Calculated properties

When the Mg2ZrIr3(010) surface (space group Cmmm, No. 65) (6.7 Å thick) is calculated with r2SCAN, the mean distance to the nearest neighbour is 2.642 Å, the distance between the film's outermost nuclei is 4.975 Å and the shortest distance between two atoms is 2.572 Å.